Calculated properties

| crystal | space group | case | functional | result |
|---|---|---|---|---|
| rhombohedral PbSnP$_2$ | R3m, rhombohedral | - | PBE+D3(BJ) | volume 30.5 Å³/atom |
| trigonal ordered Hg$_{0.5}$Cd$_{0.5}$S$_{0.75}$Se$_{0.25}$ | P3m1, trigonal | - | Stillinger-Weber (force field) | volume 25.7 Å³/atom |
| CuAl2O4 | Fd-3m | on the lattice of CuCr2O4 | PBEsol | mean distance to the nearest neighbour 1.955 Å; mean distance from the Al site to its 6 nearest neighbours 1.947 Å |
| Sn5ZnO6 | Pmm2 | -1% uniaxial strain along [010] | r²SCAN+D3(BJ) | volume 17.1 Å³/atom |